Relaxed structures from a DFT study of these cases, among others:
- the reaction Pb(CH3)* + F* + CH4(g) → Pb(CH3)2* + HF(g) at a top Pb atom (originally bonded to 7 F) on β-PbF2(111)
- the reaction Pb(CH3)2* → Pb vacancy + Pb(CH3)2(g) at a top Pb atom (originally bonded to 7 F) on β-PbF2(111)
- the reaction Pb* + 2 F* → Pb vacancy + PbF2(g) at a top Pb atom (originally bonded to 7 F) on β-PbF2(111)
- the reaction Pb* + 2 F* + 2 CH4(g) → Pb vacancy + Pb(CH3)2(g) + 2 HF(g) at a top Pb atom (originally bonded to 7 F) on β-PbF2(111)
- the etch reaction PbF2(s) + 2 CH4(g) → Pb(CH3)2(g) + 2 HF(g) of bulk PbF2 (Fm-3m)
- the reaction Pb(CH3)* + F* + Al(CH3)3(g) → Pb(CH3)2* + AlF(CH3)2(g) at a top Pb atom (originally bonded to 7 F) on β-PbF2(111)
- the reaction Pb* + 2 F* + 2 Al(CH3)3(g) → Pb vacancy + Pb(CH3)2(g) + 2 AlF(CH3)2(g) at a top Pb atom (originally bonded to 7 F) on β-PbF2(111)
- a top Pb atom (originally bonded to 7 F) carrying 1 CH3 (the surface has 1 F fewer) on β-PbF2(111)

They can include metastable forms and reference structures, such as a clean host or a free molecule. Learned potentials proposed many of the starting structures, and made any amorphous part.

A slab (2 C, 52 F, 6 H and 27 Pb atoms), relaxed in r2SCAN+rVV10 with the first 18 atoms held:
87
Lattice="12.4969 0 0 6.2484 10.8226 0 0 0 27.5" pbc="T T F"
F 4.166 0.001 6.001
F 8.331 0.001 6
F 12.496 0.004 6
F 2.083 3.609 6.001
F 6.249 3.609 6
F 10.413 3.61 6.001
F 4.167 7.217 6
F 8.331 7.219 6
F 12.497 7.216 6.001
Pb 4.162 2.405 6.655
Pb 8.329 2.406 6.654
Pb 12.493 2.402 6.655
Pb 6.244 6.012 6.654
Pb 10.411 6.012 6.655
Pb 14.575 6.012 6.655
Pb 8.329 9.618 6.656
Pb 12.495 9.621 6.655
Pb 16.66 9.619 6.654
F 2.08 1.206 7.543
F 4.166 4.825 7.548
F 6.237 8.414 7.541
F 14.587 8.414 7.545
F 6.255 1.204 7.555
F 10.415 1.218 7.561
F 8.342 4.805 7.561
F 12.485 4.809 7.562
F 10.415 8.411 7.558
F 4.169 2.367 9.081
F 8.315 2.396 9.103
F 12.518 2.399 9.098
F 6.304 5.974 9.126
F 10.413 6.024 9.107
F 14.516 5.979 9.131
F 8.365 9.641 9.083
F 12.452 9.646 9.097
F 16.657 9.693 9.129
Pb 2.094 1.194 9.963
Pb 6.24 1.203 9.986
Pb 10.418 1.199 10.032
Pb 8.327 4.81 10.024
Pb 12.497 4.814 10.031
Pb 4.169 4.861 10.047
Pb 6.206 8.398 10.044
Pb 10.406 8.421 9.998
Pb 14.608 8.4 10.046
F 16.653 7.22 10.557
F 8.335 0.067 10.949
F 12.522 0.05 10.898
F 6.285 3.58 10.938
F 14.545 3.566 10.947
F 12.439 7.185 10.931
F 4.154 0.004 10.98
F 10.412 3.611 11.036
F 8.367 7.188 10.953
F 6.421 8.533 12.434
F 14.331 8.561 12.43
F 10.418 1.08 12.547
F 2.058 1.255 12.543
F 4.17 4.611 12.452
F 8.231 4.865 12.543
F 6.322 1.085 12.551
F 12.591 4.862 12.552
F 10.486 8.411 12.557
Pb 0.1 0.014 13.343
Pb 8.23 0.023 13.35
Pb 2.132 3.513 13.334
Pb 10.418 3.615 13.401
Pb 6.2 3.653 13.376
Pb 8.245 7.225 13.383
Pb 12.436 7.287 13.356
Pb 10.439 10.797 13.424
F 8.33 2.387 13.93
F 10.392 6.015 13.947
H 15.558 6.425 13.909
F 12.53 2.406 13.997
F 4.132 2.344 14.086
F 8.361 9.691 14.084
F 12.463 9.636 14.186
F 6.263 5.936 14.313
H 17.372 8.68 14.377
C 15.349 6.512 14.978
H 14.888 7.482 15.184
H 14.697 5.711 15.338
C 5.154 8.735 15.431
H 6.188 9.059 15.562
H 16.973 9.387 15.987
Pb 4.901 6.528 16.125

A slab (2 C, 52 F, 6 H and 27 Pb atoms), relaxed in r2SCAN+rVV10 with the first 18 atoms held:
87
Lattice="12.4969 0 0 6.2484 10.8226 0 0 0 27.5" pbc="T T F"
F 4.166 0.001 6.001
F 8.331 0.001 6
F 12.496 0.004 6
F 2.083 3.609 6.001
F 6.249 3.609 6
F 10.413 3.61 6.001
F 4.167 7.217 6
F 8.331 7.219 6
F 12.497 7.216 6.001
Pb 4.162 2.405 6.655
Pb 8.329 2.406 6.654
Pb 12.493 2.402 6.655
Pb 6.244 6.012 6.654
Pb 10.411 6.012 6.655
Pb 14.575 6.012 6.655
Pb 8.329 9.618 6.656
Pb 12.495 9.621 6.655
Pb 16.66 9.619 6.654
F 6.246 1.203 7.545
F 4.168 4.826 7.543
F 14.594 8.413 7.543
F 2.08 1.2 7.56
F 10.415 1.219 7.559
F 8.344 4.805 7.559
F 12.48 4.803 7.559
F 6.242 8.416 7.566
F 10.408 8.42 7.559
F 4.162 2.376 9.077
F 8.305 2.392 9.093
F 12.515 2.394 9.1
F 6.324 5.975 9.126
F 10.414 6.036 9.1
F 14.496 5.966 9.117
F 8.361 9.639 9.102
F 12.469 9.635 9.076
F 16.667 9.707 9.126
Pb 2.086 1.206 9.997
Pb 6.242 1.2 9.97
Pb 10.412 1.201 10.042
Pb 4.163 4.841 10.015
Pb 8.328 4.81 10.042
Pb 12.489 4.807 10.032
Pb 6.227 8.407 10.038
Pb 10.417 8.421 9.997
Pb 14.603 8.402 10.014
F 16.655 7.213 10.36
F 8.309 0.07 10.927
F 6.297 3.558 10.926
F 4.173 0.005 10.976
F 12.501 0.089 10.951
F 10.403 3.602 11.042
F 14.514 3.588 10.964
F 8.41 7.177 10.95
F 12.447 7.171 10.963
F 4.162 4.507 12.419
F 6.62 8.634 12.441
F 14.317 8.567 12.421
F 2.017 1.128 12.562
F 10.428 1.08 12.561
F 6.305 1.238 12.552
F 12.543 4.837 12.564
F 8.234 4.885 12.561
F 10.315 8.399 12.562
Pb 8.227 0.016 13.356
Pb 0.127 0.063 13.374
Pb 6.207 3.512 13.357
Pb 10.417 3.612 13.411
Pb 2.13 3.682 13.392
Pb 12.584 7.225 13.392
Pb 8.448 7.296 13.373
Pb 10.398 10.816 13.439
Pb 4.258 7.267 13.829
F 8.296 2.387 13.985
F 12.495 2.402 13.967
F 10.409 6.015 13.969
F 14.671 6.067 13.954
F 4.22 2.336 14.103
F 12.462 9.702 14.101
F 8.407 9.665 14.228
H 4.627 4.846 15.421
H 6.204 5.671 15.429
H 14.852 8.8 15.428
H 16.349 9.763 15.411
C 5.119 5.822 15.496
C 15.945 8.746 15.492
H 4.905 6.23 16.485
H 16.204 8.368 16.482

A slab (2 C, 52 F, 6 H and 27 Pb atoms), relaxed in r2SCAN+rVV10 with the first 18 atoms held:
87
Lattice="12.4969 0 0 6.2484 10.8226 0 0 0 27.5" pbc="T T F"
F 4.166 0.001 6.001
F 8.331 0.001 6
F 12.496 0.004 6
F 2.083 3.609 6.001
F 6.249 3.609 6
F 10.413 3.61 6.001
F 4.167 7.217 6
F 8.331 7.219 6
F 12.497 7.216 6.001
Pb 4.162 2.405 6.655
Pb 8.329 2.406 6.654
Pb 12.493 2.402 6.655
Pb 6.244 6.012 6.654
Pb 10.411 6.012 6.655
Pb 14.575 6.012 6.655
Pb 8.329 9.618 6.656
Pb 12.495 9.621 6.655
Pb 16.66 9.619 6.654
F 2.085 1.205 7.542
F 6.236 8.415 7.54
F 6.243 1.198 7.556
F 10.417 1.223 7.557
F 4.163 4.825 7.554
F 8.352 4.799 7.554
F 12.485 4.803 7.56
F 10.416 8.424 7.556
F 14.587 8.413 7.586
F 4.164 2.391 9.077
F 8.308 2.383 9.096
F 12.512 2.397 9.095
F 6.348 5.95 9.111
F 10.421 6.042 9.098
F 14.482 5.969 9.123
F 8.355 9.635 9.074
F 12.462 9.636 9.095
F 16.646 9.732 9.118
Pb 2.086 1.203 9.965
Pb 6.239 1.209 10.001
Pb 10.41 1.202 10.042
Pb 4.174 4.835 10.002
Pb 8.341 4.8 10.034
Pb 12.498 4.812 10.045
Pb 6.235 8.405 9.997
Pb 10.403 8.419 10.005
Pb 14.593 8.41 10.023
F 16.666 7.226 10.156
F 12.513 0.074 10.911
F 6.333 3.591 10.95
F 14.513 3.557 10.922
F 4.153 0.002 10.963
F 8.301 0.063 10.963
F 8.362 7.156 10.962
F 12.437 7.211 10.961
F 10.435 3.593 11.055
F 4.181 4.38 12.412
F 6.505 8.571 12.41
F 2.034 1.221 12.536
F 14.387 8.555 12.541
F 6.298 1.136 12.555
F 10.391 1.052 12.563
F 8.287 4.822 12.566
F 12.595 4.895 12.574
F 10.464 8.386 12.555
Pb 0.102 0.013 13.346
Pb 8.197 0.069 13.382
Pb 2.137 3.485 13.357
Pb 10.42 3.613 13.421
Pb 6.215 3.658 13.41
Pb 8.203 7.201 13.4
Pb 12.361 7.278 13.383
Pb 10.411 10.802 13.436
Pb 16.434 7.204 13.524
F 8.355 2.395 13.999
F 12.527 2.378 13.977
F 6.138 6 13.98
F 10.406 6.01 13.994
F 8.351 9.689 14.119
F 4.09 2.301 14.175
F 12.421 9.659 14.177
H 14.223 5.606 15.038
H 16.766 9.755 15.085
H 5.729 8.739 15.205
C 17.131 8.727 15.197
C 15.114 6.205 15.26
H 3.305 5.576 15.835
H 14.8 7.026 15.909
H 16.791 8.366 16.169

A slab (2 C, 52 F, 6 H and 27 Pb atoms), relaxed in r2SCAN+rVV10 with the first 18 atoms held:
87
Lattice="12.4969 0 0 6.2484 10.8226 0 0 0 27.5" pbc="T T F"
F 4.166 0.001 6.001
F 8.331 0.001 6
F 12.496 0.004 6
F 2.083 3.609 6.001
F 6.249 3.609 6
F 10.413 3.61 6.001
F 4.167 7.217 6
F 8.331 7.219 6
F 12.497 7.216 6.001
Pb 4.162 2.405 6.655
Pb 8.329 2.406 6.654
Pb 12.493 2.402 6.655
Pb 6.244 6.012 6.654
Pb 10.411 6.012 6.655
Pb 14.575 6.012 6.655
Pb 8.329 9.618 6.656
Pb 12.495 9.621 6.655
Pb 16.66 9.619 6.654
F 2.087 1.202 7.545
F 4.167 4.826 7.549
F 6.236 8.412 7.548
F 14.582 8.418 7.535
F 6.257 1.2 7.559
F 10.408 1.218 7.553
F 8.34 4.807 7.564
F 12.482 4.812 7.554
F 10.42 8.414 7.56
F 4.165 2.372 9.083
F 8.313 2.409 9.108
F 12.531 2.385 9.087
F 6.298 5.984 9.133
F 10.402 6.026 9.109
F 14.521 5.976 9.129
F 8.358 9.635 9.083
F 12.458 9.643 9.104
F 16.665 9.687 9.128
Pb 2.096 1.194 9.967
Pb 6.246 1.203 9.991
Pb 10.415 1.206 10.037
Pb 8.331 4.811 10.033
Pb 12.495 4.807 10.038
Pb 6.199 8.393 10.049
Pb 10.412 8.42 9.991
Pb 14.603 8.405 10.024
Pb 4.162 4.865 10.051
F 16.651 7.222 10.569
F 8.349 0.095 10.921
F 12.419 7.151 10.924
F 4.155 0.008 10.981
F 12.522 0.066 10.958
F 14.535 3.547 10.959
F 6.283 3.586 10.975
F 10.418 3.607 11.013
F 8.37 7.194 10.976
F 4.125 4.579 12.448
F 6.437 8.57 12.445
F 14.158 8.66 12.35
F 6.336 1.08 12.545
F 10.416 1.103 12.536
F 12.604 4.868 12.538
F 10.563 8.407 12.547
F 1.992 1.252 12.559
F 8.333 4.807 12.551
Pb 0.09 0.026 13.351
Pb 8.223 0.021 13.357
Pb 2.101 3.514 13.351
Pb 10.376 3.617 13.399
Pb 6.174 3.67 13.371
Pb 8.247 7.248 13.372
Pb 12.419 7.29 13.355
Pb 10.461 10.798 13.424
F 6.177 6.057 13.648
F 10.439 6.027 13.945
F 4.114 2.322 14.003
F 8.33 2.378 13.955
F 12.531 2.385 13.993
F 8.375 9.711 14.005
F 12.461 9.649 14.242
Pb 4.332 7.155 14.602
H 3.919 4.376 15.529
H 6.523 8.901 15.587
C 4.248 5.302 16.007
C 5.914 8.104 16.02
H 5.243 5.143 16.429
H 6.577 7.31 16.374
H 3.563 5.518 16.832
H 5.39 8.513 16.889

A molecule (2 C, 6 H and 1 Pb atoms), relaxed in r2SCAN+rVV10:
9
pbc="F F F"
Pb 0.776 -0.22 1.407
C 0.805 -1.264 -0.63
H -0.21 -1.589 -0.87
H 1.105 -0.535 -1.386
H 1.478 -2.119 -0.663
C -0.796 1.26 0.648
H -1.671 0.697 0.316
H -1.097 1.988 1.4
H -0.39 1.782 -0.222
